Compound	Symmetry	System	Method	Remark	Mean electron effective mass [m_e]
HfSiC2	R3m, rhombohedral	-	SCAN	doubtful	0.59
TiZrPbCaO6	Pm, monoclinic	-	GGA-PBE	doubtful	0.96
Ba2ZrSnO6	P4/mmm	on the lattice of Pb2ZrSnO6	AM05	-	0.32
SnTiSr2O6	P4/mmm, tetragonal	+1.12% shear strain between [001] and [100]	LDA	doubtful	1.63
elpasolite (AlNaK2F6)	-	+2% biaxial strain in the (111) plane, other dimensions held	GGA-PBEsol	-	0.54
Ti2ZrHfO8	C222, orthorhombic	-	mBJ	doubtful	1.10
Ga3ScO6	P-3m1, trigonal	on the lattice of ScIn3O6	GGA-PBEsol	-	0.21
Zn3GeO4	Cm	-	r2SCAN+rVV10	-	0.19
Bi3AsS3	R3m, rhombohedral	-	rSCAN	-	1.05
PbSiI6	C2, monoclinic	-	PBE+D3(BJ)	-	0.93
Al2Ga4P3As3	P-4m2, tetragonal	-	GGA-PBE	-	0.09
NaLiIn2Se4	C2221	-	GGA-PBEsol	-	0.23
Ga4P2AsSb	Amm2	-	r²SCAN	-	0.08
HfZrSn2S8	C2/m	+1% uniaxial strain along [010], other dimensions held	GGA-PBE	doubtful: the gap is so narrow that the bands may be inverted	0.18
layered Li2MnO3	C2/m	-3% biaxial strain in the (001) plane	vdW-DF	doubtful	3.75
spinel Ga2CdO4	Fd-3m, cubic	-	LDA	-	0.17